First-principles data

Calculations on one Sb adatom at the triangular-microfaceted B step of the Ag(111) surface with RPBE yield a total-energy difference, adatom at the base of the step minus adatom on the terrace of -0.489 eV.
With RPBE, we obtain for an isolated Au adatom at the A step of stepped Rh(111) (square microfacet) a total-energy difference, adatom at the base of the step minus adatom on the terrace of -0.537 eV.
Calculations on one Ti adatom at the triangular-microfaceted B step of the Au(111) surface with r2SCAN+rVV10 (remark: a lower site may have been missed; the adatom is metastable, as it's lower once it enters or rearranges the surface) yield a total-energy difference, adatom at the base of the step minus adatom on the terrace of -0.915 eV.
Calculations on a single W adatom at a close-packed step on the Ta(110) surface with r2SCAN+rVV10 (remark: the program warned about an electronic state; the slab's magnetism may be an artefact) yield a total-energy difference, adatom at the base of the step minus adatom on the terrace of -1.315 eV.
Calculations on a single Pt adatom at a close-packed step on the Ni(100) surface with r2SCAN+rVV10 yield a total-energy difference, adatom at the base of the step minus adatom on the terrace of -0.416 eV.
Calculations on a single Fe adatom at a close-packed step of Mo(110) with r2SCAN+rVV10 (remark: the slab's magnetism may be an artefact) yield a total-energy difference, adatom at the base of the step minus adatom on the terrace of -0.621 eV.